crystal, space group, system, functional, RPBE molecular adsorption energy of H2O [eV]
Ta8Pt2C7, P-3m1, (0001) surface, RPBE, -0.08
ZrCu2P2, P-3m1, (01-11) facet, RPBE, -0.43
Sc3ZrP4, Cmmm, (010) facet, RPBE, -0.44
AgMg8Cd7Te16, Pm, (100) facet, RPBE, -0.25
Sc2NiAs, Pmmn, (001) facet, RPBE, -0.39
WNi5Cu3, Pmmn, (001) surface, RPBE, -0.21
Cs2Pt4Ge3Si, Amm2, (001) facet, RPBE, -0.46
Zn8FeGa3O9N3, P1, (010) surface, RPBE, -0.54